When SnGe (space group P63mc) is calculated with DFT (PBE), the bulk elastic modulus is 46 GPa.